Calculated properties

formula & space group & system & method & surface energy σ [J/m^2] \\
\hline
GaAlN2 & P3m1 & (11-20) surface, 4.7 Å film & MACE-MPA-0+D3(BJ) (machine-learned potential) & 2.30 \\